We ran hybrid DFT (HSE06) on an aluminum–oxygen divacancy in theta-Al2O3 (space group C2/m, No. 12) (charge +2, spin 3/2, on the Al site with 4 O at a mean 1.77 Å and the O site with 3 Al at a mean 1.83 Å, about Cs symmetry, nucleus: Al with 4 O at 1.76 to 1.79 Å, 5.98 Å from the atom with the most spin, mean of 2 alike) (remark: the ground state is unsure; the isotropic part lacks core polarization) and found that its aluminum-27 A-tensor principal value closest to zero is -4.01 MHz, its intermediate-magnitude principal value of the ²⁷Al hyperfine tensor is -4.92 MHz and its largest-magnitude principal value of the ²⁷Al hyperfine tensor is -5.14 MHz. When a pair made of a hydrogen interstitial and the nitrogen self-interstitial in wurtzite AlN (space group P6_3mc, No. 186) (charge +1, spin 1/2, about C1 symmetry, nucleus: Al with 4 N at 1.85 to 1.87 Å, 1.85 Å from the atom with the most spin) is calculated with hybrid DFT (HSE06) (remark: the isotropic part lacks core polarization), the aluminum-27 A-tensor principal value closest to zero is -22.4 MHz, the intermediate-magnitude principal value of the ²⁷Al hyperfine tensor is -23.8 MHz and the largest-magnitude principal value of the ²⁷Al hyperfine tensor is -24.3 MHz.